First-principles data

Task: estimate the DFT-r2SCAN result for the V_Os–P complex in cubic OsAl (Pm-3m, No. 221) (P coordinated by 7 Os and 4 Al, one Al displaced from its lattice site onto the Os sublattice).
Answer: shortest P-Os distance 2.36 Å, shortest P-Al distance 2.72 Å and distance of P from the nearest ideal Al site (a vacated one) 0.20 Å